Simulation summary

finite-field PBEsol run on hydroxyl-terminated hexagonal La2O3(0001) with a surface OH density of 10.0 nm⁻², those unreacted O-H bonds that were held in place (4 per cell) around the step O-H* + HfCl4 → O-HfCl3* + HCl, A_cell = 1.2 nm² (remark: not checked against measurements; one of several forms of this termination; each bond is taken as a local mode) finished: total infrared stretching intensity before the reaction step, polarised perpendicular to the surface = 34 km/mol
RPBE//r²SCAN+rVV10 run on Cl adsorbed on clean Rh(100), coverage 10.5 nm⁻², A = 1.15 nm² per surface cell (remark: r2SCAN+rVV10 missed its lab check on level shifts; r2SCAN+rVV10's magnetism here may be an artefact) finished: work function = 5.29 eV, shift in work function (ΔΦ) caused by the surface modification = 0.37 eV